Calculated properties

PBEsol on rescaled r2SCAN geometries (VASP) run on SiC in P6₃mc, boron occupying the carbon site at a fault with the (4,1) stacking sequence on the (0001) plane, 4H polytype, Zhdanov symbol read towards the Si-terminated face, charge state q = -1 (remark: not checked against measurements; uncertain by about 0.005 eV from the potential step across the fault) finished: energy change on moving the guest from a bulk cubic site on its lower-energy side of the polar fault to the site nearest the fault plane (negative if bound) = 0.039 eV, energy change on moving the guest from a bulk cubic site on its lower-energy side of the polar fault to the lowest-energy site near the fault (negative if bound) = -0.055 eV
PBE0-D3(BJ)//ωB97X-D3(BJ) run on the product complex of the gas-phase reaction MoO2Br2 + Si(OSiH3)3 → MoO2Br + SiBr(OSiH3)3, doublet; second reactant: a molecular model of an E′ centre, which is a threefold Si with an unpaired electron; surface modeled: silica (remark: not checked against measurements) finished: H(298 K) − ΣH(free reactants, 298 K) = -173.4 kJ mol⁻¹
rev-vdW-DF2 run on Pd_4 on single-layer WSe₂, most stable cluster geometry obtained, surface reaction not included (remark: the same calculation in r2SCAN+rVV10 missed its lab check) finished: energy per atom to break the cluster up completely into isolated adatoms on the surface = 0.35 eV, detachment energy of one atom to an isolated adatom = 0.71 eV, formation energy per atom with respect to bulk metal = 1.71 eV, binding energy per atom relative to free atoms (positive = bound) = 2.31 eV, E_2 + E_2 − EN (adsorbed clusters, N the total number of atoms) = 1.13 eV
r²SCAN run on amorphous InGaZnO4, Zn atom (bonded to 4 O; 3.88 Å from the defect) at interstitial H (charge +1; as a hydroxyl; nearest metals Zn at 2.3 Å, Zn at 2.3 Å, Zn at 2.6 Å, Zn at 2.6 Å and In at 2.8 Å) (remark: such values missed their lab check; a learned potential made the glass) finished: zinc-67 quadrupolar coupling C_Q = 19.8 MHz, EFG tensor asymmetry = 0.79